Simulation summary

compound & symmetry & system & functional & ionization energy [eV] \\
\hline
Ba$_2$MgC$_6$O$_6$N$_6$ & R$\bar{3}$ & (0001)-oriented surface & r2SCAN & 5.34 \\
CaRhF$_6$ & R$\bar{3}$ & (01$\bar{1}$2)-oriented surface & r2SCAN & 7.80 \\
HgZnS$_2$ & Pna2$_1$ & (110)-oriented surface & r2SCAN+rVV10 & 5.92 \\
Cs$_{12}$BaI$_{14}$ & R$\bar{3}$ & (14$\bar{5}$0)-oriented surface & r2SCAN & 5.28 \\
Ir$_2$WO$_6$ & Pna2$_1$ & (110)-oriented surface & r2SCAN & 5.29 \\
B$_2$AsP & I$\bar{4}$2d & (100)-oriented surface & r2SCAN & 5.26 \\
SnGeP4 & Pbam & (100) surface & r2SCAN & 5.49 \\
MgRu$_2$O$_6$ & P$\bar{3}$1m & (0001)-oriented surface & r2SCAN & 7.58 \\
La4SbO4I & Cmmm & (131) surface & r2SCAN+D4 & 3.35 \\
NaAuF$_2$ & R$\bar{3}$m & (01$\bar{1}$2)-oriented surface & r2SCAN & 5.28 \\
gamma-Li$_3$PO$_4$ & - & (210)-oriented surface & r2SCAN & 6.15 \\
elpasolite Cs$_2$NaEuF$_6$ & - & (110)-oriented surface & r2SCAN+rVV10 & 6.17 \\
BeSiN2 & P3m1 & (11-20) surface & r2SCAN & 5.63 \\
Pt$_2$MoO$_7$ & P2$_1$/c & (001)-oriented surface & PBEsol & 6.97 \\
Cs$_8$CrAs$_{14}$O$_4$ & C2 & (10$\bar{3}$)-oriented surface, no spin & r2SCAN+rVV10 & 3.16 \\
LiGeTe$_2$ & P2/m & (10$\bar{1}$)-oriented surface & r2SCAN+rVV10 & 4.51 \\
NaNiO$_2$ & P3$_1$21 & (0001)-oriented surface & r2SCAN & 5.05 \\
AgNi$_3$Fe$_2$O$_4$(BO$_3$)$_2$ & P2$_1$/c & (101)-oriented surface & r2SCAN+U & 6.15 \\
brannerite-type MgV$_2$O$_6$ & - & (001)-oriented surface & r2SCAN & 7.42 \\
Bi$_2$Mg$_9$Te$_6$ & I2$_1$3 & (100)-oriented surface & r2SCAN+rVV10 & 5.63 \\
RhBO$_3$ & R$\bar{3}$c & (10$\bar{1}$4)-oriented surface & r2SCAN+rVV10 & 6.33 \\
rhombohedral LaAlO3 & R-3c & (10-14) surface & r2SCAN & 6.43 \\
V$_4$O$_5$ & I4/m & (001)-oriented surface & r2SCAN & 2.84 \\
K3AsS4 & Pnma & (010) surface & r2SCAN & 4.43 \\
Sr$_2$MgP$_2$ & Cmc2$_1$ & (130)-oriented surface & r2SCAN+rVV10 & 3.40 \\
TlAgS$_2$ & I$\bar{4}$m2 & (112)-oriented surface & r2SCAN & 4.63 \\
cotunnite HfO$_2$ & - & (001)-oriented surface & r2SCAN & 7.84 \\
theta-Al$_2$O$_3$ & C2/m & (100)-oriented surface & r2SCAN & 7.11 \\
La$_2$MgMn$_2$P$_2$N$_2$ & I4/mmm & (105)-oriented surface & r2SCAN & 3.60 \\
TlSbS$_2$ & R$\bar{3}$m & (10$\bar{1}$4)-oriented surface & r2SCAN+rVV10 & 4.36 \\
LiTaNb2N4 & Pbcn & (101) surface & r2SCAN & 4.03 \\
CuCdAlTe$_3$ & Cm & (010)-oriented surface & r2SCAN+rVV10 & 5.08 \\